With DFT (r2SCAN), we obtain for Cs$_{2}$KLuH$_{6}$ (No. 225) a V/N of 21 Å³ per atom. With DD-RSH-CAM, we obtain for Na$_{2}$S$_{2}$O$_{7}$ (sodium pyrosulphate) (No. 2) a calculated DD-RSH-CAM E$_{g}$(min. direct) − E$_{g}$(fundamental) of 0.12 eV.